Calculated properties

1. scheelite-type ScVO4 in No. 88, hafnium incorporated on the vanadium sublattice (Hf_V), site fraction 1/10: DFT (PBEsol) net spin moment of the cell 1 μB, largest spin moment on one atom 0.090 μB
2. cubic HgTe in No. 216, zirconium incorporated on the mercury sublattice (Zr_Hg), site fraction 1/16: r²SCAN+D3(BJ)-ATM (remark: doubtful: the moment doesn't fit the electron count, so bands are partly filled on this k-mesh) net spin moment of the cell 1.75 μB, largest spin moment on one atom 0.929 μB
3. Cd5 Hg1 S1 Se5 in No. 146, antimony incorporated on the selenium sublattice (Sb_Se) (site 2 of 3), site fraction 1/20: r²SCAN+rVV10 net spin moment of the cell 1 μB, largest spin moment on one atom 0.306 μB
4. stannite Cu2ZnSiTe4 in No. 121, zirconium incorporated on the copper sublattice (Zr_Cu), site fraction 1/10: DFT (PBEsol) (remark: doubtful) net spin moment of the cell 0.243 μB, largest spin moment on one atom 0.065 μB